Computed values

* Cd$_{3}$Se$_{2}$S in Cmc2$_{1}$, no. 36: DFT-LDA (remark: doubtful: it includes the strain energy of another functional's geometry) mixing enthalpy with respect to P63mc CdS and P63mc CdSe 1.574 meV per atom